Computed values

B2AsP in I-42d, temperature: 300 by HSE06 => κ_L along the highest-κ_L direction (BTE, HSE06, 300 K) 298.38 W/mK, direction-averaged LTC in the isotopically pure limit at 300 K (phonon BTE at the HSE06 level) 312.17 W/mK, relative contribution of four-phonon processes to the scattering of heat-carrying modes at 300 K, from the Boltzmann transport equation with HSE06 3.4 %, Λ_50 at 300 K (phonon BTE, HSE06) 811.7 nm, lattice thermal conductivity along the a axis at 300 K from the Boltzmann transport equation with HSE06 298.38 W/mK, bb component of the lattice thermal conductivity tensor at 300 K (BTE with HSE06 force constants) 298.38 W/mK